When a Ge substitutional on N in niobium nitride Nb₄N₃ (I4/mmm) (energetically preferred site among the inequivalent ones) is calculated with r2SCAN meta-GGA, the Bader charge of Ge is -1.29 e, the magnetic moment of Ge is 0 μB, the relaxation volume is 14.2 Å³, the shortest Ge-Nb distance is 2.41 Å and the shortest Ge-N distance is 3.10 Å.

We ran HISS on interstitial oxygen near the interface between amorphous HfO₂ and the underlying amorphous Al₂O₃ (0.9 Å from interface 2 in a-Al₂O₃, bonded to 2 O for q = +2 and to 2 Al + 2 Hf for q = -2) (remark: one site in one model; includes a wider rearrangement of the stack; the defect moves or rebonds away from this site; not converged with the cell's size; the same calculation in HSE06 missed its lab check) and found that its effective correlation energy U (charge -1) is -0.71 eV.

We ran RPBE//r2SCAN+rVV10 on the ligand transfer F* + HI → I* + HF, which hands I to a top Hf atom (originally bonded to 5 F and 1 O) on a-HfO₂ with an areal fluorine density of 6.7×10¹⁴ cm⁻² (1.19 nm² slab cell) (remark: not checked against measurements; one patch of a glass that a learned potential made; the surface is metastable, as it has a lower form) and found that its energy of the most strongly bound state found (relative to the separated reactants) is -0.01 eV and its reaction energy (from the most strongly bound state found to the separated products) is 0.54 eV.

When a C atom (bonded to 2 H, N and C, and to W of the surface) of intact adsorbed Hf(NEtMe)4 on bare W(110) (coverage 0.67 per nm²) is calculated with r2SCAN ΔSCF on r2SCAN+rVV10 geometries (remark: not checked against measurements), the core-level C 1s binding-energy shift (relative to C bonded to 2 H, N and C in gaseous Hf(NEtMe)4, after adding the adsorbate-free surface's work function) is -0.33 eV, the initial-state part of the C 1s shift (relative to C bonded to 2 H, N and C in gaseous Hf(NEtMe)4, after adding the adsorbate-free surface's work function) is 2.39 eV and the final-state (screening) part of the C 1s shift (relative to C bonded to 2 H, N and C in gaseous Hf(NEtMe)4, after adding the adsorbate-free surface's work function) is -2.72 eV.

We ran GGA-PBEsol on polar orthorhombic (space group No. 29) ZrO₂ with Sc on 6.25% of cation sites, compensating V_O on 1.56% and uncompensated V_O on 3.12% of O sites (zero stress, single Zr₃₀Sc₂O₆₁ SQS, homogeneous polarization switching via Pbcm, O ions crossing the cation planes) (remark: not checked against measurements) and found that its switching barrier is 127.6 meV per formula unit, its energy of the reversed state relative to the start, with the dopants left in place is 12.5 meV per formula unit and its spontaneous polarization (half the charge switched along c) is 65.8 μC/cm².

When CH₂CNH on the mixed aluminum/ruthenium-terminated RuAl (110) surface is calculated with rev-vdW-DF2 (remark: this method missed its lab check), the adsorption energy (negative if bound) is -2.61 eV and the formation energy (against CH4(g), NH3(g) and H2(g)) is 1.70 eV.

When Ta diffusion by exchange with a vacancy in divanadium nitride (V₂N) (P3̄1m) (substitutional on the V site, paired with a V vacancy, chemical potentials limited by the elemental phases or spontaneous vacancy formation, competing compounds neglected) is calculated with r2SCAN meta-GGA (remark: this method missed its lab check; diffusion in real samples may be far faster), the activation energy of diffusion with equilibrium vacancies (V-rich) is 5.33 eV and the activation energy of diffusion with equilibrium vacancies (N-rich) is 3.68 eV.

When Ru(C₃H₄N₂)₂(H₂O)₄²⁺ (aq) (octahedral, singlet, ligand bound by 2 ring N, protonated at ring N ×2; ligand, in any protonation state: imidazole) is calculated with B3LYP-D4/C-PCM with no outer waters, the O-H bond length of the most positive H is 0.972 Å, the zero-point energy is 653.6 kJ/mol and the coordination number of Ru is 6.

When the aqueous cleavage of the Si-O bond of SiF3-OSiH3 (a cluster model of SiO2) by acid hydrolysis with H3O⁺ (2 further explicit waters, etchant at 1 mol/L, associative path) is calculated with ωB97M-V/SMD//B3LYP-D4 (remark: this method missed its lab check; the change with temperature is unreliable; probably too high, as the hydronium must stay beside the bond), the Gibbs energy barrier at 80 °C (largest rise from the reactants or any minimum reached first) is 78.2 kJ/mol, the log10 of the Eyring rate per bond in s⁻¹ (80 °C, 1 mol/L of etchant) is 1.3, the Gibbs energy barrier at 160 °C (largest rise from the reactants or any minimum reached first) is 92.7 kJ/mol and the log10 of the Eyring rate per bond in s⁻¹ (160 °C, 1 mol/L of etchant) is 1.8.

We ran r2SCAN+rVV10 on the reaction WCl5 → WCl4* + Cl* (dissociative adsorption) on bare Pd(111) facet (in-plane supercell area 1.05 nm²) (remark: this method missed its lab check on barriers; its electronic state is in doubt; r2SCAN+rVV10's magnetism here may be an artefact) and found that its activation barrier (from the adsorbed state) is 0.18 eV, its transition-state energy (relative to the separated reactants) is -3.44 eV and its reverse barrier is 0.02 eV.

We ran rev-vdW-DF2//r2SCAN+rVV10 on the etch step Cl(g) → Cl (on its neighbour Si), with none of the surface's bonds parted (the first reaction of Cl• near the C-Si back bond of (*Si)2(*SiCl)CCl; C in place of the reacting Si atom) on silicon (100)-(2×1) with a single chlorine on each dimer atom (1.18 nm² slab cell) (remark: not checked against measurements; a structure isn't fully relaxed; its electronic state is in doubt; without the halogen atom's spin-orbit coupling) and found that its reaction energy (from the separated reactants to the product) is -1.61 eV.

When a Nb substitutional on As in arsenic(III) selenide (As₂Se₃) (C2/m) (4i Wyckoff site, 6 Se neighbours, mean distance 2.68 Å, chemical potentials set to the elemental phases) is calculated with rev-vdW-DF2 with HSE06 band edges (remark: not checked against measurements), the formation energy with Fermi level in mid gap is -1.51 eV and the most stable charge with Fermi level in mid gap is 2 e.

When the ligand-exchange pathway from CuI + SiH(CH₃)₃ to CuH + SiI(CH₃)₃ in the gas phase is calculated with collision-limit rate theory on ωB97M-V//ωB97X-D3(BJ) (remark: not checked against measurements; no saddle was found, and the real rate may be far lower), the log10 of an upper bound on the rate constant in cm³ molecule⁻¹ s⁻¹ (100 °C, high-pressure limit) is -18.9, the log10 of an upper bound on the rate constant in cm³ molecule⁻¹ s⁻¹ (200 °C, high-pressure limit) is -16.9, the log10 of an upper bound on the rate constant in cm³ molecule⁻¹ s⁻¹ (300 °C, high-pressure limit) is -15.6 and the log10 of an upper bound on the rate constant in cm³ molecule⁻¹ s⁻¹ (400 °C, high-pressure limit) is -14.7.

We ran PBEsol (partly with r2SCAN force constants) + T-matrix and Boltzmann transport on a Sr substitutional on Zn in zinc(II) oxide (ZnO) (isotropic average, with 1e20 neutral defects per cm³) (remark: the same calculation in r2SCAN missed its lab check) and found that its reduction of the lattice thermal conductivity at 300 K is 37 % and its added thermal resistivity at 300 K is 13 m K/kW.

When an O atom (bonded to 1 In and 2 Ga; 3.51 Å from the defect) at interstitial H (charge +1; as a hydroxyl; nearest metals In at 2.5 Å, Ga at 2.5 Å, Ga at 2.7 Å, Ga at 3.1 Å and Ga at 3.1 Å) in amorphous In-Ga mixed oxide with a molar In-to-Ga ratio of 1:1 is calculated with r2SCAN meta-GGA (remark: such values missed their lab check; a learned potential made the glass; includes a lasting rearrangement of the glass; the sign means little, as η is near 1), the quadrupole coupling C_Q of ¹⁷O is 3.76 MHz and the field-gradient asymmetry η is 0.97.

When an O atom (neighbours Ga at 1.89 Å (which has 5 O), Zn at 2.07 Å (4 O), In at 2.13 Å (5 O); 2.5 Å from the defect) at interstitial H (charge -1; as H on metal; nearest metals In at 1.8 Å, Ga at 1.9 Å, Zn at 2.5 Å, Zn at 3.2 Å and In at 3.3 Å) in a-In–Ga–Zn–O with cation ratio In:Ga:Zn = 2:1:3 is calculated with r2SCAN meta-GGA (remark: not checked against measurements; a learned potential made the glass; usually not the lowest form at this charge; includes a lasting rearrangement of the glass; without the cell's charged background, about 0.2 eV higher per unit of positive charge; with the core hole its sign may differ), the initial-state O 1s binding-energy shift (relative to its element's mean in the defect-free film) is -0.60 eV and the initial-state O 1s binding-energy shift (relative to the same atom without the defect) is -0.45 eV.

When an O vacancy with added F (charge +1; 0.5 Å into the amorphous HfO2 from the interface; nearest its centre are F at 0.0 Å, Hf at 1.9 Å and O at 2.6 Å) in a stack of a-HfO₂ on monolayer WSe₂ is calculated with PBEsol on HSE06+D3(BJ) geometries (remark: atoms' shifts narrowly missed their lab check; one small model of the interface; includes a wider rearrangement of the stack; atoms move off their sites), the initial-state Se 3d binding-energy shift caused by the defect (one atom 4.0 Å from the defect's centre) is -0.04 eV and the initial-state W 4f binding-energy shift caused by the defect (one atom 4.2 Å from the defect's centre) is -0.03 eV.

We ran LAK on r2SCAN geometries on Zn₂SnO₄ (P₄₁₂₂) with Si replacing 12.5% of the Sn atoms, i.e. 1.5×10²¹ Si atoms per cm³ (periodic dopants in charge state q = 0, undoped lattice parameters from r2SCAN, w/o SOC) (remark: the same calculation in HSE06 missed its lab check; other states lie between the host-like edges) and found that its calculated change in the band gap on doping (between the host-like band edges) is -0.015 eV.

We ran r2SCAN with HSE06 band edges on a Cr substitutional on Dy in cubic dysprosium(III) oxide (8a site, CN = 6 (O), d_avg = 2.28 Å) (remark: the carriers may be the host's own; a charge may not be stable; this method missed its lab check) and found that its highest stable charge is 3 e.

We ran r2SCAN-D4//ωB97X-D3(BJ) on the gas-phase protolysis Nb(CH3)3Cl2 + N2H4 → Nb(NH2NH)(CH3)2Cl2 + CH4 (remark: the same calculation in ωB97M-V missed its lab check on transition metals' reaction enthalpies) and found that its reaction enthalpy at 298 K is -163.1 kJ/mol.

When Be+Ti co-substituted rocksalt AlN (cation-site fractions: 4.17% Be, 4.17% Ti) (zero stress, one Al₄₄Be₂Ti₂N₄₈ special quasirandom structure (SQS)) is calculated with r2SCAN+rVV10, the volume per cation site is 16.51 Å³.

When La on Zr's site next to W on Hf's site in HfZrO4 (Pc) (polar orthorhombic phase, Hf and Zr in alternate (001) planes, charge -2, spin 3/2, about C1 symmetry, nucleus: O with 1 Hf at 2.03 Å and 2 Zr at 2.04 to 2.15 Å, 2.85 Å from the atom with the most spin) is calculated with DD-PBE0 on HSE06 geometries, the isotropic ¹⁷O hyperfine coupling a is -10.0 MHz, the axial ¹⁷O hyperfine coupling b (A∥ = a + 2b) is -0.99 MHz and the net spin on the atom (in its Voronoi cell) is 0.041 electrons.

When interstitial Ge in Ta2N (P-31m) is calculated with r2SCAN meta-GGA (remark: not checked against measurements; a lower, disordered structure isn't counted; it pushes an atom of N off its site), the solution energy (against bulk Ge) is 5.30 eV.

When an O atom (bonded to 4 Zn; 2.77 Å from the defect) at an O vacancy holding one H (charge -1; as H on metal; the missing O was bonded to 1 Ga and 3 Zn; nearest metals Ga at 1.7 Å, Zn at 1.9 Å, Zn at 2.1 Å, Zn at 2.3 Å and Ga at 3.5 Å) in amorphous Ga-Zn oxide (Ga:Zn = 1:2) is calculated with r2SCAN meta-GGA (remark: not checked against measurements; a learned potential made the glass; metals trap two of the electrons, and in HSE06 such forms are almost never as stable as charge +1; without the cell's charged background, about 0.2 eV higher per unit of positive charge; with the core hole its sign may differ), the initial-state O 1s binding-energy shift (relative to its element's mean in the defect-free film) is -0.28 eV and the initial-state O 1s binding-energy shift (relative to the same atom without the defect) is -0.05 eV.

When a Mn substitutional on Ti in anatase titania (charge -2, spin 5/2, about D2d symmetry, nucleus: O with 2 Ti at 1.83 to 1.91 Å and 1 Mn at 2.05 Å, 2.05 Å from the atom with the most spin, mean of 4 alike) is calculated with DD-PBE0 on HSE06 geometries, the isotropic ¹⁷O hyperfine coupling a is -9.02 MHz, the axial ¹⁷O hyperfine coupling b (A∥ = a + 2b) is -0.71 MHz, the quadrupole coupling eQVzz/h of ¹⁷O is -0.76 MHz and the net spin on the atom (in its Voronoi cell) is 0.038 electrons.

When an O atom (bonded to 3 In and 1 Zn; 2.97 Å from the defect) at an O vacancy (charge 0; the missing O was bonded to 2 In and 2 Zn; nearest metals Zn at 1.5 Å, In at 1.9 Å, In at 2.0 Å, Zn at 2.9 Å and Zn at 3.5 Å) in amorphous In-Ga-Zn oxide (In:Ga:Zn = 5:1:3) is calculated with LAK on r2SCAN geometries (remark: such values missed their lab check; a learned potential made the glass; the structure isn't a minimum in HSE06), the quadrupole coupling C_Q of ¹⁷O is 2.52 MHz.

When acetylacetone (enol) adsorbed on Ge(111), with one H on each top Ge atom (coverage 0.80 per nm², intact) is calculated with rev-vdW-DF2//r2SCAN+rVV10 (remark: not checked against measurements), the adsorption energy (negative if bound) is -0.34 eV.

We ran HSE06 hybrid DFT on a Ge dangling bond (backed by three O) with added OH near the interface of nitrided GeO2 on Ge(001) (5.1 Å into the amorphous GeO2 from interface 1) (remark: one site in one model; the site was built around H, so may be tight; a lower structure may be missing; not checked against measurements) and found that its binding energy (positive if bound) relative to a free OH radical (charge 0 before and after) is 4.44 eV and its binding energy (positive if bound) relative to a free OH radical (Fermi level at the CBM of Ge) is 4.20 eV.

We ran r2SCAN+rVV10//rev-vdW-DF2 on the AlClI₂* → AlI₂* + Cl* step on the (101) face of Al/Cu-terminated θ-CuAl₂ (remark: this method puts whole depositions too far uphill) and found that its reaction energy (each species adsorbed separately) is 0.08 eV.

We ran GGA-PBEsol on diffusion of the interstitial N along the coincidence interface of Al3Sc(111) with Ru(0001) (commensurate 3:13 supercell, rotated 16.1°, with Ru strained 2.7%/2.7%) (remark: the same calculation in r2SCAN missed its lab check; an idealized interface) and found that its migration barrier (along [10-1]) is 1.09 eV, its migration barrier (along [-12-1]) is 1.09 eV, its migration barrier in the easiest direction minus the bulk's is -0.01 eV and its migration barrier in the easiest direction minus the bulk's, plus the segregation energy is -0.62 eV.

When an Au substitutional on Al in ordered AlSb₀.₇₅As₀.₂₅ (P4̄3m) (atomically ordered alloy) is calculated with DD-RSH-CAM, the zero phonon line (hole capture at charge -2) is 0.91 eV, the relaxation energy (hole capture at charge -2) is 0.12 eV, the mean phonon energy (hole capture at charge -2) is 27 meV, the lower bound on the Huang Rhys factor (hole capture at charge -2) is 4.5, the classical barrier to nonradiative capture (hole capture at charge -2) is 1.28 eV and the emission peak if radiative (hole capture at charge -2) is 0.79 eV.

When interstitial C in β-Ga2O3 (C2/m) (charge +1, spin 1/2, about C1 symmetry, nucleus: Ga with 3 O at 1.82 to 1.86 Å and 1 C at 1.89 Å, 1.89 Å from the atom with the most spin) is calculated with DD-PBE0 on HSE06 geometries (remark: this charge is never the stable one; the sign means little, as η is near 1), the quadrupole coupling eQVzz/h of ⁶⁹Ga is -34.4 MHz.